Within HSE06 on r2SCAN geometries, V on Si's site at the C core of the basal 90° Shockley partial in SiC (P63mc) (4H polytype, Burgers vector 1/3⟨1-100⟩, line along ⟨11-20⟩, glide plane (0001), core structure: glide set, with the single-period reconstruction, one defect per 12.3 Å of line) (remark: not checked against measurements) is found to have a stable q (core site, E<sub>F</sub> − E<sub>V</sub> = E<sub>g</sub>/2) of 0.00 e, a thermodynamically stable defect charge state in bulk, midgap Fermi level of 0.00 e, a core-site defect level (+1/0) above bulk E<sub>v</sub> of 0.98 eV, a core-site defect level (0/-1) above bulk E<sub>v</sub> of 2.13 eV, a bulk defect level (+1/0) above E<sub>v</sub> of 1.05 eV and a bulk defect level (0/-1) above E<sub>v</sub> of 1.96 eV.